Computed values

Q: What does RPA on RPBE's orbitals, for r²SCAN's lowest face give for sinoite (Si2ON2)?
A: The surface energy by the RPA is 2.09 J/m².

Q: What does RPA on RPBE's orbitals, for r²SCAN's lowest face give for NiGaGe [F-43m]?
A: The surface energy by the RPA is 1.38 J/m².

Q: What does RPA on RPBE's orbitals, for r²SCAN's lowest face give for AlB2-type ScB2 [P6/mmm]?
A: The surface energy by the RPA is 2.60 J/m².

Q: What does the RPA on a surface (on PBEsol's orbitals, with r²SCAN's relaxation) give for rock-salt SrO [Fm-3m]?
A: The surface energy by the RPA is 0.68 J/m².